1. amorphous SiO₂ bearing F, in a rearranged configuration, one impact of a neutral 5 eV Cl atom, incidence along the surface normal, lateral distance 0.56 Å to the F atom 1.4 Å below the top and 0.92 Å to the Si atom 2.3 Å below the top, slab temperature 0 K, at peak projectile force: r2SCAN molecular dynamics (remark: one trajectory, not a mean; a learned potential made the glass) force on the projectile 8.1 eV/Å, distance from the projectile to the nearest F atom 1.82 Å, depth of the projectile (below the host's highest atom, negative above it) -0.14 Å